First-principles data

Within DFT-r2SCAN, a Ga atom (bonded to 4 O; 3.49 Å from the defect) at an O vacancy holding two H (charge +2; as one H on metal and a hydroxyl; the missing O was bonded to 1 In, 1 Ga and 2 Zn; nearest metals Ga at 1.7 Å, Zn at 2.1 Å, Zn at 2.3 Å, In at 2.8 Å and Ga at 3.5 Å) in amorphous oxide with a metal composition of In:Ga:Zn = 1:3:2 (remark: such values missed their lab check; a learned potential made the glass; the sign means little, as η is near 1) is found to have a C_Q (e²qQ/h) of ⁷¹Ga of -13.4 MHz and an EFG asymmetry parameter η of 0.99. A Ga atom (bonded to 5 O at 1.86 to 2.05 Å) in amorphous In-Ga-Zn oxide (In:Ga:Zn = 3:1:2) (defect-free, quenched sample 5) was studied in r2SCAN with semicore states (remark: such values missed their lab check; a learned potential made the glass), where its C_Q (e²qQ/h) of ⁷¹Ga equals -20.1 MHz. A Ga atom (bonded to 4 O at 1.82 to 1.87 Å) (the higher in coupling of 2 such) in amorphous oxide with a metal composition of In:Ga:Zn = 2:2:1 (non-defective cell, melt-quench realization 8) was studied in r2SCAN with semicore states (remark: such values missed their lab check; a learned potential made the glass), where its C_Q (e²qQ/h) of ⁷¹Ga equals 21.0 MHz. Within HSE06 on r2SCAN geometries, a Ga atom (bonded to 4 O; 3.03 Å from the defect) at interstitial H (charge -1; as a hydroxyl; nearest metals Ga at 2.4 Å, In at 2.5 Å, In at 2.6 Å, In at 2.8 Å and Ga at 3.0 Å) in amorphous InGaZnO4 of low density (4.75 g/cm³) (remark: such values missed their lab check; a learned potential made the glass; it may ionize in a larger cell; metals trap two of the electrons, and in HSE06 such forms are almost never as stable as charge +1; the sign means little, as η is near 1) is found to have a C_Q (e²qQ/h) of ⁷¹Ga of -22.2 MHz.